crystal; space group; case; functional; remark; result
beta-Ga2O3; C2/m, monoclinic; oxygen monovacancy adjacent to the hydrogen interstitial (V_O–H_i), charge +1, on the O site with 3 Ga at 1.84 to 1.94 Å, atom: Ga with 5 O at 1.90 to 2.02 Å, 2.1 Å from the defect; PBEsol ΔSCF on r²SCAN geometries; "such values missed their lab check, which had only other elements; the H fills the vacancy"; "core-level Ga 2p binding-energy shift (relative to the same site in the perfect crystal) 0.75 eV; core-level Ga 2p binding-energy shift (relative to the mean over Ga's sites in the perfect crystal) 0.69 eV"
amorphous InGaZnO4 quenched at 270 K/ps; -; "Ga atom (neighbours O at 1.87, 1.92, 1.93, 1.94 and 2.01 Å; nearest metal Ga at 2.79 Å), defect-free quenched configuration #8"; r²SCAN ΔSCF; "not checked against measurements; a learned potential made the glass"; core-level Ga 2p binding-energy shift (relative to its element's mean in the defect-free film) -0.29 eV